Formula & Space group & System & Method & Remark & Surface energy [J/m²] \\
\hline
I1 K1 O3(010) slab & No. 11 & film 12.7 angstroms in thickness & vdW-DF2 & doubtful: it includes the strain energy of another functional's geometry & 0.34 \\